Simulation summary

monoclinic K3In2I5 (No. 12) / PET-MAD-S 1.6 (machine-learned potential) (remark: without LO-TO splitting) / maximum zone-center phonon frequency (no LO-TO splitting) 120 cm⁻¹
cubic HfAuCu4 (No. 216), -1% biaxial strain in the (001) plane / PBEsol (remark: without LO-TO splitting) / maximum zone-center phonon frequency (no LO-TO splitting) 354 cm⁻¹
orthorhombic Y2HfTi3Ir4 (No. 21), -1.6% uniaxial strain along [100] / r²SCAN (remark: without LO-TO splitting) / maximum zone-center phonon frequency (no LO-TO splitting) 332 cm⁻¹
4H-Ag (No. 194) / EAM (force field) (remark: without LO-TO splitting) / maximum zone-center phonon frequency (no LO-TO splitting) 171 cm⁻¹
tetragonal CaZnO2 (No. 115) / PBEsol (remark: without LO-TO splitting) / maximum zone-center phonon frequency (no LO-TO splitting) 481 cm⁻¹
Pb2CdSnSe4 (R-3m) / r²SCAN (remark: without LO-TO splitting) / maximum zone-center phonon frequency (no LO-TO splitting) 159 cm⁻¹
hexagonal AuRhO2 (No. 194) / HSE06 (remark: without LO-TO splitting) / maximum zone-center phonon frequency (no LO-TO splitting) 684 cm⁻¹
trigonal SrRuTeO6 (No. 149), at 20 GPa / PBEsol (remark: without LO-TO splitting) / maximum zone-center phonon frequency (no LO-TO splitting) 739 cm⁻¹
orthorhombic TaVPt6 (No. 65), +2.4% biaxial strain in the (001) plane / PBEsol (remark: without LO-TO splitting) / maximum zone-center phonon frequency (no LO-TO splitting) 198 cm⁻¹
hexagonal BaCdOS (No. 186) / r²SCAN+D3(BJ)-ATM (remark: without LO-TO splitting) / maximum zone-center phonon frequency (no LO-TO splitting) 526 cm⁻¹
Ti3Au (P4/mmm), on the lattice of Ti3Cu / PBEsol (remark: without LO-TO splitting) / maximum zone-center phonon frequency (no LO-TO splitting) 329 cm⁻¹
rhombohedral NiPt (No. 166), +1.5% biaxial strain in the (10-10) plane / r²SCAN (remark: without LO-TO splitting) / maximum zone-center phonon frequency (no LO-TO splitting) 214 cm⁻¹
orthorhombic Co6Zn3Si2Ge (No. 65), +2% biaxial strain in the (001) plane, other dimensions held / PBEsol (remark: without LO-TO splitting) / maximum zone-center phonon frequency (no LO-TO splitting) 354 cm⁻¹
trigonal Cu2HfAs2 (No. 164) / r²SCAN (remark: without LO-TO splitting) / maximum zone-center phonon frequency (no LO-TO splitting) 226 cm⁻¹
rhombohedral Cs2RbNi3H9 (No. 166) / MACE-MPA-0 (machine-learned potential) (remark: without LO-TO splitting) / maximum zone-center phonon frequency (no LO-TO splitting) 1363 cm⁻¹
triclinic Cd2Hg4Se3S3 (No. 1) / r²SCAN (remark: without LO-TO splitting) / maximum zone-center phonon frequency (no LO-TO splitting) 274 cm⁻¹
cubic RhAl3 (No. 223) / r²SCAN (remark: without LO-TO splitting) / maximum zone-center phonon frequency (no LO-TO splitting) 588 cm⁻¹
orthorhombic Ga5AlP6 (No. 25) / r²SCAN (remark: without LO-TO splitting) / maximum zone-center phonon frequency (no LO-TO splitting) 447 cm⁻¹
monoclinic CaP4 (No. 14) / r²SCAN (remark: without LO-TO splitting) / maximum zone-center phonon frequency (no LO-TO splitting) 485 cm⁻¹
Cu2SiO3 (Cmc21), +1.6% biaxial strain in the (100) plane / r²SCAN+D3(BJ) (remark: without LO-TO splitting) / maximum zone-center phonon frequency (no LO-TO splitting) 1113 cm⁻¹
orthorhombic MgCd4SeTe4 (No. 44) / HSE06 (remark: without LO-TO splitting) / maximum zone-center phonon frequency (no LO-TO splitting) 267 cm⁻¹
monoclinic NbNi (No. 11) / PBEsol (remark: without LO-TO splitting) / maximum zone-center phonon frequency (no LO-TO splitting) 256 cm⁻¹
rhombohedral Sc2SnC (No. 166) / PBEsol (remark: without LO-TO splitting) / maximum zone-center phonon frequency (no LO-TO splitting) 522 cm⁻¹
cubic MgGa2 (No. 227) / PET-OMAD-S (machine-learned potential) (remark: without LO-TO splitting) / maximum zone-center phonon frequency (no LO-TO splitting) 245 cm⁻¹
LaRu2B2 (I4/mmm) / HSE06 (remark: without LO-TO splitting) / maximum zone-center phonon frequency (no LO-TO splitting) 580 cm⁻¹
Li3N (Pm-3m) / r²SCAN (remark: without LO-TO splitting) / maximum zone-center phonon frequency (no LO-TO splitting) 679 cm⁻¹
C3IN (P21/m), at 6 GPa / HSE06+D3 (remark: without LO-TO splitting) / maximum zone-center phonon frequency (no LO-TO splitting) 2389 cm⁻¹
trigonal In2Se (No. 164), -1.5% biaxial strain in the (11-20) plane / PBEsol (remark: without LO-TO splitting) / maximum zone-center phonon frequency (no LO-TO splitting) 136 cm⁻¹
rhombohedral BiInSe3 (No. 160) / rVV10 (remark: without LO-TO splitting) / maximum zone-center phonon frequency (no LO-TO splitting) 176 cm⁻¹
orthorhombic Cs2AuAs (No. 63) / r²SCAN (remark: without LO-TO splitting) / maximum zone-center phonon frequency (no LO-TO splitting) 200 cm⁻¹
orthorhombic TiCoNiAl (No. 47) / EAM (force field) (remark: without LO-TO splitting) / maximum zone-center phonon frequency (no LO-TO splitting) 316 cm⁻¹
monoclinic SnGe2S6 (No. 15) / MACE-MPA-0+D3(BJ) (machine-learned potential) (remark: without LO-TO splitting) / maximum zone-center phonon frequency (no LO-TO splitting) 381 cm⁻¹